{"compound": "InGaZnO4 (amorphous, quench rate = 270 K/ps)", "system": "Ga atom (bonded to 4 O; 3.60 Å from the defect) at interstitial H (charge +1; as a hydroxyl; nearest metals Ga at 2.4 Å, In at 2.6 Å, In at 2.8 Å, Zn at 2.9 Å and Ga at 3.1 Å)", "method": "r2SCAN", "remark": "not checked against measurements; a learned potential made the glass; without the cell's charged background, about 0.2 eV higher per unit of positive charge; with the core hole its sign may differ", "initial-state Ga 1s binding-energy shift (relative to its element's mean in the defect-free film) [eV]": -0.03, "initial-state Ga 1s binding-energy shift (relative to the same atom without the defect) [eV]": 0.06}